DFT results

Calculations on B11 TiAu (P4/nmm, no. 129) with r²SCAN yield a near-Fermi-level density of states (DOS, window half-width ≈ 0.2 eV) of 0.503 states/eV per atom and a ⟨vF⟩ of 4.439 10⁵ m/s.
With r²SCAN, we obtain for rhombohedral Y₄Te₃ (R3̄m, no. 166) an elastic tensor component C33 of 89.43 GPa, an elastic tensor component C44 of 41.75 GPa, a Poisson's ratio νH in the Hill approximation of 0.281, a longitudinal sound speed in the polycrystalline material of 4.137 km/s, a transverse elastic wave velocity in the polycrystal of 2.284 km/s and a Debye temperature ΘD from the average sound velocity of 241.9 K.
Calculations on tetragonal V₂Al₃ (P4/m, no. 83) with HSE yield a formation energy of -0.3 eV per atom.
Calculations on tetragonal Zr₂Co₂BiSb (P4̄m2, no. 115) (1/1 superlattice) with WC (remark: doubtful) yield an average electron effective mass of 1.64 m_e.
Calculations on rhombohedral LaBr₂ (lanthanum dibromide) (R3m, no. 160) ((0001)-plane biaxial strain: +2.4%, cell clamped out of plane) with vdW-DF3-opt1 (remark: doubtful: the average over energy may be far from the value at the Fermi level itself, and can even change the other way) yield a near-Fermi-level density of states (DOS, window half-width ≈ 0.2 eV) of 1.519 states/eV per atom.
With GGA-PBEsol, we obtain for trigonal CdCo₂O₃ (P3m1, no. 156) (remark: not the ground state) a formation energy of -0.7 eV per atom.
With r²SCAN, we obtain for tetragonal CaIr₂SiGe (I4mm, no. 107) ((100)-plane biaxial strain: +2%, cell clamped out of plane) a lowest optical-branch frequency at the BZ center (negative for an imaginary mode) of 117.4 cm^-1.
With RS-DDH, we obtain for monoclinic Sr₂LaTaO₆ (C2/m, no. 12) a calculated Eg of 5.8 eV.
Calculations on tetragonal Rh₂NiAl (P4/mmm, no. 123) with HSE yield a bulk modulus of 232 GPa.
With PET-MAD-S 1.6 (machine-learned potential), we obtain for YAu2Si2 (I4/mmm) (+6.75% shear strain between [110] and [001]) a lowest optical-branch frequency at the BZ center (negative for an imaginary mode) of 42.68 cm^-1.
With GGA-PBEsol, we obtain for tetragonal Pd₅AuCu₂ (I4/mmm, no. 139) a bulk modulus of 191 GPa.
Calculations on SrSnO3 (Cmcm) (-0.8% uniaxial strain along [100]) with r²SCAN yield an elastic strain energy of 0.826 meV atom⁻¹ and a σ (uniaxial, tension positive) of -2.515 GPa.
With r²SCAN, we obtain for trigonal MgCd₃S₄ (P3m1, no. 156) a formation energy of -1.0 eV per atom.
Calculations on hexagonal Kr (krypton) (P6₃/mmc, no. 194) (at p = 3 GPa) with HSE06+D3 yield a lowest optical-branch frequency at the BZ center (negative for an imaginary mode) of 40.02 cm^-1.
Calculations on monoclinic VZnBr₄ (C2/m, no. 12) with rVV10 (remark: not the ground state) yield a total magnetic moment per atom of 0.5 μB per atom.
Calculations on orthorhombic Cu₂In₄SbPS₄ (C222, no. 21) with revTPSS (remark: doubtful: it includes the strain energy of another functional's geometry) yield a formation energy of -0.2 eV per atom.